Calculated properties

Calculations on the reaction [C6H4N3]* + Hf(NMe2)4 → NMe2* + [C6H4N3]Hf(NMe2)3 (Hf(NMe2)4 = tetrakis(dimethylamido)hafnium) at a full inhibitor layer of benzotriazole (bound by benzotriazole + OH* → C6H4N3* + H2O; 2.1 per nm²) on amorphous SiO2 film surface with an areal OH density of 4.1/nm² (surface cell area 1.45 nm²) with optB88-vdW//r2SCAN+rVV10 (remark: not checked against measurements; an unconfirmed saddle; one patch of a glass that a learned potential made; the slab has a lower form) yield a transition-state energy relative to the separated reactants of -0.29 eV and an activation energy from the adsorbed state of 0.94 eV.